Compound; Space group; Method; Remark; Energy of mixing from Zn2PBr and Zn2PCl in the P3m1 structure [meV/atom]
trigonal Zn₆P₃BrCl₂; P31m; PBE+D3(BJ); doubtful: the cell and its end members may not have kept one structure; -0.255